Simulation summary

- gas-phase reaction Hf2F8 → 2 HfF4: CCSD(T)//PBE0-D3(BJ) (remark: not checked against measurements) 298 K dissociation enthalpy 105.6 kJ mol⁻¹
- gas-phase reaction [NbCl5]2 → 2 NbCl5: ωB97M-V//PBE0-D3(BJ) (remark: not checked against measurements) heat of dissociation at 298 K 55.2 kJ mol⁻¹, reaction Gibbs free energy at 298 K and 1 bar 1 kJ mol⁻¹, reaction Gibbs free energy at 500 K and 1 bar -38 kJ mol⁻¹, reaction Gibbs free energy at 700 K and 1 bar -76 kJ mol⁻¹
- gas-phase reaction [VCl4]2 → 2 VCl4: ωB97M-V//PBE0-D3(BJ) (remark: not checked against measurements; spin-contaminated; a ground state's spin is unsure; the dimer is a loose pair) heat of dissociation at 298 K 11.4 kJ mol⁻¹, reaction Gibbs free energy at 298 K and 1 bar -33 kJ mol⁻¹, reaction Gibbs free energy at 500 K and 1 bar -68 kJ mol⁻¹, reaction Gibbs free energy at 700 K and 1 bar -104 kJ mol⁻¹
- gas-phase reaction [Cd(OEt)2]2 → 2 Cd(OEt)2: CCSD(T)//PBE0-D3(BJ) (remark: not checked against measurements) heat of dissociation at 298 K 160.1 kJ mol⁻¹
- gas-phase reaction [Hf(SH)4]2 → 2 Hf(SH)4: PBE0-D3(BJ) (remark: not checked against measurements) heat of dissociation at 298 K 145.3 kJ mol⁻¹, ΔS of reaction at T = 298 K and p = 1 bar 225 J/(mol K)
- gas-phase reaction [Al(NH2)3]2 → 2 Al(NH2)3: r2SCAN-D4//PBE0-D3(BJ) (remark: not checked against measurements; a structure keeps a stray imaginary mode) heat of dissociation at 298 K 217.0 kJ mol⁻¹
- gas-phase reaction [BFCl2]2 → 2 BFCl2: ωB97M-V//PBE0-D3(BJ) in PySCF (remark: not checked against measurements; the dimer is a loose pair) heat of dissociation at 298 K 6.9 kJ mol⁻¹
- gas-phase reaction [ZnMeEt]2 → 2 ZnMeEt: PBE0-D3(BJ) (remark: not checked against measurements; the dimer is a loose pair) heat of dissociation at 298 K 19.1 kJ mol⁻¹, ΔS of reaction at T = 298 K and p = 1 bar 172 J/(mol K)
- gas-phase reaction Cu2(iPr-amd)2 → 2 Cu(iPr-amd), iPr-amd: N,N'-diisopropylacetamidinate: r2SCAN-D4//PBE0-D3(BJ) (remark: not checked against measurements) 298 K dissociation enthalpy 457.9 kJ mol⁻¹
- gas-phase reaction [Hf(OEt)4]2 → 2 Hf(OEt)4: ωB97M-V//PBE0-D3(BJ) (remark: not checked against measurements) heat of dissociation at 298 K 170.9 kJ mol⁻¹, reaction Gibbs free energy at 298 K and 1 bar 84 kJ mol⁻¹, reaction Gibbs free energy at 500 K and 1 bar 25 kJ mol⁻¹, reaction Gibbs free energy at 700 K and 1 bar -31 kJ mol⁻¹
- gas-phase reaction [Sr(NMe2)2]2 → 2 Sr(NMe2)2: ωB97M-V//PBE0-D3(BJ) (remark: not checked against measurements) heat of dissociation at 298 K 262.4 kJ mol⁻¹, reaction Gibbs free energy at 298 K and 1 bar 209 kJ mol⁻¹, reaction Gibbs free energy at 500 K and 1 bar 171 kJ mol⁻¹, reaction Gibbs free energy at 700 K and 1 bar 134 kJ mol⁻¹
- gas-phase reaction [Ca(Me-amd)2]2 → 2 Ca(Me-amd)2, Me-amd: N,N'-dimethylacetamidinato: r2SCAN-D4//PBE0-D3(BJ) (remark: not checked against measurements) heat of dissociation at 298 K 174.3 kJ mol⁻¹